First-principles data

## BaMnP2S8 in P-3, (11-20) surface, 8.7 Å film
DFT (r2SCAN) results
maximum local spin moment: 3.868 μ_B

## CoI2O6 in P21, (100) surface, 10.8 Å film
HSE12 results
maximum local spin moment: 2.731 μ_B

## MnNaRb2H6 in P-3m1, (11-20) slab, 8.9 Å thin film
DFT (PBEsol) results
remark: doubtful: two programs disagree under PBEsol
maximum local spin moment: 1.808 μ_B

## ReBaF6 in R-3m, (11-20) slab, 3.7 Å thin film
HISS results
maximum local spin moment: 1.843 μ_B

## FeCuSr2O3S in P4/nmm, (100) slab, 9.6 Å thin film
hybrid DFT (HSE06) results
maximum local spin moment: 4.053 μ_B

## MoZnF6 in R-3
DFT (r2SCAN) results
maximum local spin moment: 1.285 μ_B

## scheelite-type barium tungstate in I41/a, Gd dopant on a Ba site (GdBa), dopant: Gd, 12.5%
hybrid DFT (HSE06) results
maximum local spin moment: 6.893 μ_B

## MnFrBr3 in P63/mmc
r²SCAN+rVV10 results
remark: not the ground state
maximum local spin moment: 4.589 μ_B